Calculated properties

The point defect Ba$_{\mathrm{K}}$ in MgKP in P4/nmm, No. 129 (site fraction 1/8) was studied in GGA-PBE (remark: doubtful), where its total spin magnetic moment of the cell equals 0.007 Bohr magnetons and its highest spin moment of any atom equals 0.001 Bohr magnetons. Within MACE-MPA-0 (machine-learned potential), Ga$_{4}$CdAs$_{4}$Se in R3m, No. 160 is found to have a formation energy per atom of -0.38 eV atom⁻¹. LaTeF (100) in P4/nmm, No. 129 (slab thickness = 6.4 Å) was studied in HSE, where its calculated E$_{g}$ (direct) equals 1.604 eV. Within GGA-PBEsol, the point defect Ga$_{\mathrm{As}}^{×}$ (next to 4 Ga) in GaInAsP in Pmm2, No. 25 (calculated in a cell of 24 atoms) (remark: doubtful) is found to have a total spin magnetic moment of the cell of 0.469 Bohr magnetons and a highest spin moment of any atom of 0.050 Bohr magnetons. Within HSE, a nanosheet of BiScSb$_{2}$Te$_{6}$ (remark: doubtful: it includes the strain energy of another functional's geometry) is found to have an enthalpy of mixing from the two-dimensional end members BiSbTe$_{3}$ and ScSbTe$_{3}$ of the same structure type of -6.804 meV atom⁻¹. Ir$_{2}$BaP$_{2}$ in I4/mmm, No. 139 was studied in r²SCAN, where its D(E) averaged from about 0.4 eV below to about 0.4 eV above E$_{F}$ equals 0.433 states/eV per atom. The (110) surface of BaCaSi4 in C2221 (13.0 Å film) was studied in GGA-PBE (remark: doubtful: it includes the strain energy of another functional's geometry), where its surface energy σ equals 0.68 J/m². Within PBE0@PBE, the (11-20) surface of CdZnSSe in P3m1 (8.2 Å film) is found to have an E$_{vac}$ − E$_{VBM}$ of 7.07 eV.